{"formula": "wurtzite AlN", "sg": "P63mc", "case": "O on N's site next to a vacancy of Al, charge 0, spin 1, about Cs symmetry, nucleus: Al with 4 N at 1.87 to 1.89 Å, 1.87 Å from the atom with the most spin, mean of 2 alike, the higher in isotropic coupling's size of 2 such", "xc": "HSE06", "aluminum-27 nuclear quadrupole coupling eQV_zz/h [MHz]": 2.60, "EFG asymmetry parameter η": 0.78, "site spin magnetisation (Voronoi-cell integration) [electrons]": 0.000, "s-projected spin magnetization within the atom's PAW sphere [electrons]": -0.003, "net p-electron spin within the atom's projector augmented-wave sphere [electrons]": -0.005, "integrated d spin density inside the atomic PAW sphere [electrons]": 0.004}
{"formula": "α-Al2O3", "sg": "R-3c", "case": "vacancy of Al, charge 0, spin 3/2, about C3 symmetry, nucleus: Al with 6 O at 1.86 to 1.97 Å, 3.0 Å from the atom with the most spin, mean of 3 alike", "xc": "HSE06", "remark": "the ground state is unsure", "aluminum-27 nuclear quadrupole coupling eQV_zz/h [MHz]": 1.39, "EFG asymmetry parameter η": 0.29, "site spin magnetisation (Voronoi-cell integration) [electrons]": -0.002, "net p-electron spin within the atom's projector augmented-wave sphere [electrons]": -0.001}